Simulation summary

formula & symmetry & system & functional & result \\
\hline
cubic Ac$_{3}$GeN & Pm$\bar{3}$m & - & r2SCAN meta-GGA & mass density 8.80 g/cm3; energy above the convex hull of competing phases 147 meV/atom; cohesion energy 4.63 eV per atom; density of states at the Fermi level 0.57 per eV per atom \\
In2Cr3O12 & Ia-3d & (100) surface, no spin & r2SCAN meta-GGA & surface energy 0.57 J m⁻² \\
tetragonal Sr$_{2}$Ag$_{2}$SeSF$_{2}$ & P4/nmm & - & r2SCAN+rVV10 & magnetization M 0.00 μB/atom \\
tetragonal TiNi$_{15}$Cu$_{14}$H$_{16}$ & P4 & (001) surface plane & r2SCAN meta-GGA & r2SCAN molecular adsorption energy of H$_{2}$ -0.27 eV \\